Calculated properties

- rhombohedral ORbTl (#160): DFT-PBEsol static relative permittivity 12.4